Q: What does DFT (r2SCAN) give for Na24BeTe7F12 in P3m1?
A: The net spin moment is 0.00 μ_B/atom.

Task: estimate the DFT (r2SCAN) result for TlBiS2 in R-3m.
Answer: ρ 7.25 g/cc